Formula, Symmetry, Theory, Result
MgZn2S3, R3m, r2SCAN meta-GGA, ΔHf -1.19 eV/atom
Nb2RuAl3, P63/mmc, HSE12s+SOC, N(E) within ~0.4 eV of EF 0.522 states/eV per atom